crystal; space group; theory; off-diagonal share of the lattice thermal conductivity at 300 K from r2SCAN Boltzmann transport [%]; average frequency-normalised phonon broadening at 300 K from r2SCAN including dispersion interactions [%]
LiGaGe2Si5As2; P3m1; Boltzmann equation in r2SCAN+rVV10; 0.87; 0.7